Al₂B₄AsP₃Sb₂ (Cm) by PET-OMat-S (machine-learned potential) -> Hill shear modulus 65.66 GPa, Hill-averaged Young's modulus 160.9 GPa, highest Γ-point phonon frequency of the simulation cell 697.6 cm^-1, enthalpy of mixing ΔH_mix from the P3m1 end members AlB₂P₂Sb and AlB₂As₂Sb -25.39 meV/atom, Voigt-Reuss-Hill Poisson ratio ν_VRH 0.225, empirical-model Hv 9.914 GPa
Zn3CdO2S2 (C2), +1% biaxial strain in the (001) plane by DFT (PBEsol) -> strain energy 1.087 meV/atom, average in-plane stress (σ_xx + σ_yy)/2 (tensile > 0) 1.078 GPa
GaZrSc (I4mm) by HSE12 -> lowest zone-center optical phonon frequency (negative if imaginary) 154.1 cm^-1
InTlRb₂O₄ (P2/m), (010) biaxial strain, ε = +1% by r2SCAN+D3(BJ)-ATM -> calculated minimum direct band gap 1.841 eV
TaRuCu2 (I4/mmm) by HSE06 hybrid DFT (remark: doubtful: it includes the strain energy of another functional's geometry) -> formation enthalpy -0.1 eV/atom
MgSc2Te4 (R-3m) by PET-MAD-S 1.6+D3(BJ) (machine-learned potential) -> lowest zone-center optical phonon frequency (negative if imaginary) 36.88 cm^-1
Al₂GaZnAg (I4mm), at the lattice parameters of MgZnGaAl₂ by DFT-LDA -> electronic DOS in a window of about ±0.2 eV centered on the Fermi energy 0.305 states/eV per atom
SrLi₄Sb₂ (R3̄m) by BEEF-vdW -> mean atomic volume 23 A^3/atom